{"compound": "HfSiO4", "space_group": "I41/amd", "system": "Zn on Hf's site, net spin 1 μB at charge -1 and 0 μB at charge -2", "method": "DFT-r2SCAN", "remark": "one charge is never the lowest (negative U); less sure for a partly filled level; such values missed their lab check", "effective harmonic phonon energy of the q = -1 potential energy curve in the -1/-2 configuration coordinate diagram [meV]": 21, "relaxation energy in charge state -2, from the equilibrium geometry of charge state -1 [eV]": 0.56, "Huang–Rhys S of the final charge state -2 after a vertical transition at the geometry of charge state -1": 12, "effective harmonic phonon energy of the q = -2 potential energy curve in the -1/-2 configuration coordinate diagram [meV]": 30, "luminescence band width at 0 K for capture of an electron by the defect with charge -1 [eV]": 0.47}
{"compound": "amorphous gallium zinc oxide with an atomic Ga:Zn ratio of 1:5", "system": "H atom (of a hydroxyl; nearest O at 0.975 and 2.21 Å; its O has Zn at 2.02 Å (which has 4 O), Zn at 2.06 Å (5 O), Zn at 2.06 Å (4 O)) at interstitial H (charge +1; as a hydroxyl; nearest metals Zn at 2.4 Å, Zn at 2.4 Å, Zn at 2.5 Å, Zn at 2.6 Å and Zn at 2.8 Å)", "method": "LAK on r2SCAN geometries", "remark": "such values missed their lab check, which had only other elements; a learned potential made the glass; includes a lasting rearrangement of the glass", "NQCC C_Q for ²H [MHz]": 0.272, "η_Q": 0.02}
{"compound": "second transition state in the aqueous cleavage of the Si-C bond of Si(OSiH3)2(OH)-CH3 (a cluster model of a low-k organosilicate) by OH⁻ with N(CH3)4⁺", "system": "3 further explicit waters, etchant at 1 mol/L, its parts already together, associative path; at this point: Si-C breaks and H transfer", "method": "B3LYP-D4/C-PCM", "d(Si–C) for the bond to the leaving group [Å]": 2.709, "modulus of the imaginary frequency ω_i [cm^-1]": 437}
{"compound": "Ir(C2H4)2Cp adsorbed on Ir(111) precovered with 5.0 O per nm²", "system": "surface cell area 1.61 nm²", "method": "rev-vdW-DF2", "q_Bader(ads) [e]": 0.42, "Δφ on adsorption [eV]": -1.38, "highest harmonic wavenumber of the adsorbate [cm^-1]": 3153}
{"compound": "the aqueous cleavage of the Ti-O bond of Ti(OH)3-OTi(OH)3 (a cluster model of TiO2) by H2O2 (keeping its O-O bond)", "system": "3 further explicit waters, etchant at 1 mol/L, a path on which the metal first binds the new group", "method": "PBE0-D3(BJ)/SMD//B3LYP-D4", "remark": "this method missed its lab check; includes the metal's uptake of water; the metal may hold too few waters; forms with a further bridge, which can be much lower, were left out", "Gibbs free energy of the fourth transition state (Ti-O bond cleavage) relative to the separated reactants at 25 °C [kJ mol⁻¹]": 28.6}
{"compound": "amorphous SiO2 surface with 4.1 OH groups per nm²", "system": "band of the O-H stretch of hydrogen-bonded OH bonded to Si (the 3rd highest in wavenumber of 3 such; one mode per cell) at the reacting site after the step O-H* + SiMe3(OMe) → O-SiMe2(OMe)* + CH4, cell area 1.5 nm²", "method": "DFT-PBEsol", "remark": "such values missed their lab check in r2SCAN+rVV10; one small patch, and a learned potential made the glass; the product may have lower forms", "vibrational frequency in the harmonic approximation [cm^-1]": 2847}
{"compound": "GaN", "system": "Si–vacancy complex (Si_{Ga}–V_{Ga}), lowest-energy structure taken separately for each charge", "method": "DFT-HSE06", "remark": "not checked against measurements", "relaxation volume in charge state -1 with the Fermi level at the valence band maximum [Å^3]": -2.7, "relaxation volume ΔV_rel of the -1 charge state, Fermi energy at the conduction band edge [Å^3]": -8.8, "slope of defect formation energy vs. (001) biaxial tensile strain, charge state -1, Fermi level at VBM [meV/%]": 57, "minimum ∂E_form/∂ε over orientations, uniaxial tension along [100] with lateral relaxation, charge state -1, Fermi level at E_v [meV/%]": -6, "maximum strain derivative of the defect formation energy over orientations, uniaxial tension along [100], charge state -1, Fermi level at the VBM [meV/%]": 47}
{"compound": "ZnO", "system": "Ni-for-Zn substitution, charge 0, spin 1, about Cs symmetry, nucleus: Ni with 4 O at 1.96 to 1.99 Å, part of the defect and with the most spin", "method": "DFT-HSE06", "remark": "transition-metal guests' couplings missed their lab check; much of the isotropic part may be the PAW potential's error; the orbital term is left out, and may be large", "⁶¹Ni isotropic hyperfine coupling constant a_iso [MHz]": 59.7}
{"compound": "amorphous indium zinc oxide with an atomic In:Zn ratio of 2:1", "system": "metal with a share of the trapped electrons at an O vacancy holding one H (charge -1; with two electrons trapped on metals)", "method": "HSE06 ΔSCF on r2SCAN geometries", "remark": "not checked against measurements; a learned potential made the glass; without the cell's charged background, about 0.2 eV higher per unit of positive charge; most sites may ionize in a larger cell; some sites aren't minima in HSE06; some sites include a lasting rearrangement of the glass; most sites are probably less stable than at charge +1", "mean shift in In 3d core-electron binding energy (ΔCEBE) across 32 sites where the atom is indium, measured from that element's average in the defect-free film [eV]": -0.35, "lowest In 3d binding energy shift among 32 In sites with respect to the In average in the defect-free film [eV]": -0.81, "In 3d binding energy minus its mean over In atoms in the defect-free film, highest of 32 sites where the atom in question is In [eV]": 0.16, "mean shift in In 3d core-electron binding energy (ΔCEBE) across the 5 sites whose first coordination shell is 3 O, measured from the In average in the defect-free film [eV]": -0.41, "In 3d core-level binding energy shift relative to the In average in the defect-free film, averaged over the 8 sites bonded to 3 O and 1 H [eV]": -0.21, "mean shift in In 3d core-electron binding energy (ΔCEBE) across the 16 sites whose first coordination shell is 4 O, measured from the In average in the defect-free film [eV]": -0.34}
{"compound": "gaseous GeCl(NMe2)", "system": "name: chloro(dimethylamido)germanium", "method": "binary-encounter-Bethe (BEB) theory on Hartree-Fock orbitals with an ωB97M-V threshold", "remark": "not checked against measurements", "electron-impact total ionization cross section (TICS) at 10 eV [Å²]": 0.182}
{"compound": "reaction Ni(Me-amd)2* → Ni(Me-amd)* + Me-amd* on Al/Ni-terminated NiAl(110) precovered with 2.4 Me-amd per nm²", "system": "1.64 nm² cell, Me-amd: N,N'-dimethylacetamidinate", "method": "harmonic transition-state theory on r2SCAN+rVV10//rev-vdW-DF2", "remark": "the same calculation in rev-vdW-DF2 missed its lab check on clean surfaces' barriers; an adsorbed state may be short-lived; the barrier may be far too high, as the path may not begin at the reactant's lowest pose; the saddle has no imaginary mode on a rigid slab; may be too fast, as any rise to the separated fragments isn't counted", "200 °C forward rate constant, log10(k/s⁻¹)": 7.2, "300 °C forward rate constant, log10(k/s⁻¹)": 8.5, "400 °C forward rate constant, log10(k/s⁻¹)": 9.3}
{"compound": "single Ru adatom on monolayer h-BN under 1.5% of biaxial tension", "method": "transition-state theory on r2SCAN+rVV10", "remark": "this method missed its lab check on barriers", "adatom hop rate per path along the easy diffusion direction at 25 °C [s⁻¹]": 1.1e+06, "adatom hop rate per path along the easy diffusion direction at 100 °C [s⁻¹]": 2.2e+07, "adatom hop rate per path along the easy diffusion direction at 250 °C [s⁻¹]": 6.5e+08, "adatom hop rate per path along the easy diffusion direction at 400 °C [s⁻¹]": 4.3e+09}
{"compound": "substrate-free HfO2 film with a thickness of 6 cation layers, cut parallel to the (001) plane of the polar Pca21 crystal", "system": "polar axis [001], (1×2) surface cell of 52 Å² with 2 × (OH⁻ adsorbed on the P+ surface, H⁺ on the P− surface) and 1 Be_Hf + 1 V_O, dopants at the slab center", "method": "r2SCAN+rVV10", "remark": "not checked against measurements", "mean bond-vector displacement upon doping in cation plane 1, counted from the positive polarization face [Å]": 0.02, "mean bond-vector displacement upon doping in cation plane 2, counted from the positive polarization face [Å]": 0.04, "mean bond-vector displacement upon doping in cation plane 3, counted from the positive polarization face [Å]": 0.18, "mean bond-vector displacement upon doping in cation plane 4, counted from the positive polarization face [Å]": 0.55, "mean bond-vector displacement upon doping in cation plane 5, counted from the positive polarization face [Å]": 0.55, "mean bond-vector displacement upon doping in cation plane 6, counted from the positive polarization face [Å]": 0.50}
{"compound": "P42/nmc-phase HfO2 whose cation sites are 6.25% Lu and whose O sites are 1.56% vacant, the vacancies compensating the dopant", "system": "epitaxial constraint: polar phase (001), biaxial strain -2%, orientation of lowest energy for this phase, 1 SQS, Hf30Lu2O63", "method": "DFT-PBEsol", "remark": "the same calculation in r2SCAN+rVV10 missed its lab check", "ΔE relative to the polar Pca2_1 film [meV per formula unit]": 35.5}
{"compound": "amorphous In-Ga-Zn-O (In:Ga:Zn = 2:1:3)", "system": "O atom (bonded to 1 In, 1 Ga and 2 Zn at 1.93 to 2.30 Å), melt-quench model no. 5, without defects", "method": "HSE06 on r2SCAN geometries", "remark": "such values missed their lab check; a learned potential made the glass", "¹⁷O quadrupolar coupling constant C_Q [MHz]": -2.05}
{"compound": "amorphous In-Ga-Zn oxide (In:Ga:Zn = 3:2:1)", "system": "Zn atom (bonded to 5 O at 1.92 to 2.37 Å), defect-free, quenched sample 8", "method": "HSE06 on r2SCAN geometries", "remark": "such values missed their lab check; a learned potential made the glass", "C_Q (e²qQ/h) of ⁶⁷Zn [MHz]": 14.4}
{"compound": "SiC", "space_group": "#186", "system": "Ni interstitial at the Si-core 90° basal Shockley partial dislocation, 4H polytype, Burgers vector 1/3⟨1-100⟩, line along ⟨11-20⟩, glide plane (0001), core structure: glide set, with the single-period reconstruction, one defect per 12.3 Å of line", "method": "DFT-r2SCAN", "nearest-neighbor distance of Ni at the dislocation core, charge state 0 [Å]": 1.99, "net atomic charge of Ni at the dislocation core from Löwdin population analysis, charge state 0 [e]": 0.64, "lowest-energy site to core center distance (q = 0) [Å]": 0.7, "percentage excess in Voronoi volume, in the pristine core, at its preferred site in charge state 0 [%]": 9.3}
{"compound": "originally adsorbate-free Si(100) with buckled dimer rows in p(2×2) order, with 13.5 F nm⁻² added by adsorption", "system": "1.18 nm² surface cell", "method": "HSE06//r2SCAN+rVV10", "remark": "a rebuilt layer, which a real surface needn't reach; r2SCAN+rVV10 missed its lab check on level shifts", "valence-band maximum (VBM) of the upper half-slab on the absolute vacuum scale [eV]": -7.01, "local LUMO energy in the slab's upper half (vacuum level as zero) [eV]": -5.04}
{"compound": "protonolysis reaction Ta(OH)2Br3(g) + H2O(g) → Ta(OH)3Br2(g) + HBr(g)", "method": "ωB97X-D3(BJ)", "molar entropy of the transition structure for elementary step 2 of 2 on the singlet PES relative to the separated reactants (298 K, 1 bar) [J/(mol K)]": -150.1, "zero-point vibrational energy (ZPVE) of the transition state relative to the separated reactants for singlet step 2 of 2 [kJ mol⁻¹]": -5.4}
{"compound": "the gas-phase protolysis Rh(OH)2F4 + H2O → Rh(OH)3F3 + HF", "method": "transition-state theory with Eckart tunneling on CCSD(T)//ωB97X-D3(BJ)", "remark": "the same calculation in ωB97M-V missed its lab check on rates; a large T1 diagnostic; its basis overbinds saddles with such heavy atoms, so the barrier is probably too low", "base-10 logarithm of the limiting high-pressure rate constant k_∞ in cm³ molecule⁻¹ s⁻¹ at 100 °C": -22.9, "base-10 logarithm of the limiting high-pressure rate constant k_∞ in cm³ molecule⁻¹ s⁻¹ at 200 °C": -20.9, "base-10 logarithm of the limiting high-pressure rate constant k_∞ in cm³ molecule⁻¹ s⁻¹ at 300 °C": -19.5, "base-10 logarithm of the limiting high-pressure rate constant k_∞ in cm³ molecule⁻¹ s⁻¹ at 400 °C": -18.5}
{"compound": "amorphous indium gallium oxide with an atomic In:Ga ratio of 1:2", "system": "O atom (bonded to 3 In and 1 Ga at 1.99 to 2.20 Å), melt-quench model no. 4, without defects", "method": "HSE06 on r2SCAN geometries", "remark": "such values missed their lab check; a learned potential made the glass", "¹⁷O quadrupolar coupling constant C_Q [MHz]": -1.52}
{"compound": "hydroxylated m-ZrO2(-111) with 2.3 terminal OH, 2.3 bridging OH and 2.3 H2O per nm²", "system": "surface O atom (bonded to H and Zr, and to Hf of the adsorbate; 0.1 Å below the adsorbate-free surface's top heavy atom; one of 2 alike) beside the adsorbed product of the step O-H* + Hf(NEtMe)4 → O-Hf(NEtMe)3* + HNEtMe, surface coverage 0.75 nm⁻²", "method": "r2SCAN ΔSCF on r2SCAN+rVV10 geometries", "remark": "its lab check passed, but had no case like this; the product may have lower forms", "E_B(O 1s) (adsorbate-free surface E_vac = 0, calibrated to one experimental line) [eV]": 536.12, "O 1s binding energy shift relative to the substrate peak [eV]": 1.62, "O 1s CLS in the initial-state approximation, relative to the substrate peak [eV]": 0.43, "core-hole screening contribution to the O 1s BE shift relative to the substrate signal [eV]": 1.19}
{"compound": "ScF3(100) at its fivefold site", "system": "reaction Sc* + F* + CH3SH(g) → Sc(SCH3)* + HF(g) at a top Sc atom (originally bonded to 5 F), 1.62 nm² cell", "method": "rev-vdW-DF2//r2SCAN+rVV10", "remark": "not checked against measurements; includes a rearrangement of the surface", "reaction energy for uptake of the ligand [eV]": 0.61}
{"compound": "reaction Ru(C6H6)(chd)* → Ru(C6H6)* + chd* on Al-terminated RuAl(100) precovered with 16.1 H per nm²", "system": "1.61 nm² cell, chd: 1,3-cyclohexadiene", "method": "harmonic transition-state theory on r2SCAN+rVV10//rev-vdW-DF2", "remark": "the same calculation in rev-vdW-DF2 missed its lab check on clean surfaces' barriers; only an estimate, as no saddle converged; may be too fast, as any rise to the separated fragments isn't counted", "200 °C forward rate constant, log10(k/s⁻¹)": -24.2, "300 °C forward rate constant, log10(k/s⁻¹)": -17.8, "400 °C forward rate constant, log10(k/s⁻¹)": -13.3, "log10(s_r) at 300 °C, with s_r the reactive sticking coefficient without blocking by the layer": -19.2}
{"compound": "amorphous Al2O3 on amorphous In3GaZn2O8", "system": "O atom (bonded to 3 Al at 1.77 to 1.84 Å; 4.7 Å into the amorphous Al2O3 from the interface) in a stack", "method": "HSE06 ΔSCF", "remark": "atoms' shifts narrowly missed their lab check; one small model of the interface", "O 1s BE shift (reference: mean peak position inside the amorphous Al2O3 film) [eV]": 0.47}
{"compound": "RuSi", "space_group": "#221", "system": "Pt-for-Si substitution", "method": "DFT-r2SCAN", "remark": "not checked against measurements", "solution energy of Pt relative to bulk Pt and bulk Si [eV]": 2.30}
{"compound": "reaction TiCp2(NH)* → TiCp(NH)* + (Cp)* on N/Ti-terminated TiN(100)", "method": "r2SCAN+rVV10//rev-vdW-DF2", "remark": "the same calculation in rev-vdW-DF2 missed its lab check", "activation energy (E_a) relative to the adsorbed reactant state [eV]": 0.26}
{"compound": "amorphous indium gallium oxide with an atomic In:Ga ratio of 2:1", "system": "O atom (bonded to 2 In and 1 Ga; 2.45 Å from the defect) at interstitial H (charge -1; as a hydroxyl; nearest metals Ga at 2.6 Å, In at 2.7 Å, In at 2.7 Å, In at 2.8 Å and Ga at 3.0 Å)", "method": "DFT-r2SCAN", "remark": "not checked against measurements; a learned potential made the glass; it may ionize in a larger cell; metals trap two of the electrons, and in HSE06 such forms are almost never as stable as charge +1; without the cell's charged background, about 0.2 eV higher per unit of positive charge; with the core hole its sign may differ", "initial-state O 1s binding energy relative to the average for oxygen in the defect-free film [eV]": -0.24, "initial-state oxygen 1s core-electron binding energy minus that of the same atom without the defect [eV]": 0.01}
{"compound": "aq. reaction producing HCl + GeH(OH)(SiH3)2 from HOCl + GeH2(SiH3)2", "system": "undissociated solutes at 1 mol L⁻¹ in pure water, no explicit solvent molecules", "method": "DLPNO-CCSD(T)/CBS//B3LYP-D4 plus ωB97M-V/SMD solvation", "remark": "checked against only a few measurements", "ΔG of reaction (25 °C) [kJ mol⁻¹]": -264.2}
{"compound": "hydroxylated α-Al2O3(0001) surface with 15.3 bridging OH groups per nm²", "system": "Al atom (in AlHO; bonded to O, and to 3 O of the surface) of the adsorbed product of the step (O)2AlCl* + H2O → (O)2Al(OH)* + HCl (earlier: AlCl3 monomer binds at O-H and loses Cl as HCl, then the grafted group loses Cl as HCl to another O-H), surface coverage 0.73 nm⁻²", "method": "r2SCAN on r2SCAN+rVV10 geometries", "remark": "the product may have lower forms", "atoms-in-molecules (AIM) charge on Al in the ground state [e]": 2.48, "net Bader charge of the core-ionized aluminum atom, core-hole charge included [e]": 2.98, "number of electrons gained by the adsorbate on core-hole formation from Bader analysis, which overestimates the charge transfer": 0.37}
{"compound": "adsorbate-free RuO2(110)", "system": "ordered monolayer of the alcohol C12H26O (R-OH → RO* + H*, R = dodecyl, H* on a surface anion), molecules packed at 5.1 per nm², 2 to a cell", "method": "rev-vdW-DF2", "remark": "not checked against measurements; r2SCAN+rVV10's magnetism here may be an artefact", "bare-surface work function Φ_0 [eV]": 5.70}
{"compound": "hydroxyl-covered β-Ga2O3(010) slab with 5.8 terminal and 5.8 bridging OH per nm² of surface", "system": "surface O atom (bonded to H, and to O of the adsorbate; 0.2 Å above the adsorbate-free surface's top heavy atom) beside reacted atomic O (turned into HO2 (with OH from the slab, on Ga)), surface coverage 0.73 nm⁻²", "method": "r2SCAN on r2SCAN+rVV10 geometries", "remark": "other products may be lower; less sure, as electrons probably drifted into a level that the hole pulls down", "net Bader charge of the core-ionized oxygen atom, core-hole charge included [e]": -0.43}